DFT results

According to r²SCAN, Al2 Ba3 Ge3 (Cmcm) has an E_form of -0.59 eV/atom. At the r²SCAN level, Ba3 O9 Ru2 (R-3c) shows an E_form of -2.04 eV/atom. At the r²SCAN level, Lu2 O12 W3 (Pbcn) shows an E_form of -2.83 eV/atom. According to r²SCAN, Ho3 S2 (R-3m) has an E_form of -1.80 eV/atom. According to r2SCAN+rVV10, Te2 V1 (P-3m1) has an E_form of -0.44 eV/atom. At the r²SCAN level, Mo7 Nb9 (Pm-3m) shows an E_form of -0.11 eV/atom. At the r2SCAN+rVV10 level, Ge1 Li2 Te4 Tl2 (C222) shows an E_form of -0.49 eV/atom. At the r²SCAN level, Al3 Pd1 Si2 Y3 (P-62m) shows an E_form of -0.85 eV/atom. According to rev-vdW-DF2, Ge2 I3 Pr4 (P-3m1) has an E_form of -1.18 eV/atom. At the r2SCAN+rVV10 level, Cl3 La3 Ni1 (I4132) shows an E_form of -1.75 eV/atom. According to r²SCAN, Cu2GeTeSe2 (Imm2) has an E_form of -0.24 eV/atom. At the HSE06 level, Al4 Ba1 O8 Pb1 (Imm2) shows an E_form of -2.85 eV/atom. At the r²SCAN level, SrRh2Al10 (Cmcm) shows an E_form of -0.55 eV/atom. According to r²SCAN, Ti3WMo2B4 (Amm2) has an E_form of -0.72 eV/atom. According to r2SCAN+rVV10, Hg1 In4 Te3 (P2/c) has an E_form of -0.29 eV/atom. At the r2SCAN+U level, Mg1 Mo2 O5 (Cmcm) shows an E_form of -2.21 eV/atom. According to r²SCAN, Ge2 O1 Sc2 Sr2 (I4/mmm) has an E_form of -1.59 eV/atom. At the r²SCAN level, CuHg2BS4 (I-4) shows an E_form of -0.31 eV/atom. According to r2SCAN+rVV10, α-SnS has an E_form of -0.52 eV/atom. As measured, it has a formation enthalpy of -101.8 kJ/mol (298 K). At the r²SCAN level, B1 Cu1 Ni2 (Cmcm) shows an E_form of -0.13 eV/atom. At the r²SCAN level, Cd3 S1 Te2 (Imm2) shows an E_form of -0.63 eV/atom. At the r²SCAN level, Ag1 Ga1 Se4 Sn1 (I-4) shows an E_form of -0.49 eV/atom. At the r²SCAN level, Ir1 Mn1 Si1 (Pnma) shows an E_form of -0.71 eV/atom. According to r2SCAN+rVV10, Mo2 Nb3 (P-3m1) has an E_form of 0.40 eV/atom. At the r²SCAN level, Cu4 Ni2 P6 Sr3 (Immm) shows an E_form of -0.71 eV/atom. At the r2SCAN+rVV10 level, Sb4 Te3 (R-3m) shows an E_form of -0.09 eV/atom. According to HSE06+D3, Ag1 I3 Pb1 (Cmc21) has an E_form of -0.48 eV/atom. At the r2SCAN+rVV10 level, Ge1 In2 S1 (Cmcm) shows an E_form of -0.28 eV/atom. According to HSE06, Cd2 In1 Na1 S4 (Cm) has an E_form of -0.85 eV/atom. According to r2SCAN+rVV10, rock-salt SrS (Fm-3m) has an E_form of -2.49 eV/atom. Experimentally, it has a formation enthalpy of -472.4 kJ/mol (298 K). According to r²SCAN, Ca3Rh4Ge4 (I-43m) has an E_form of -0.83 eV/atom. According to r2SCAN+rVV10, Au4 In1 Sb3 (P-6m2) has an E_form of -0.06 eV/atom.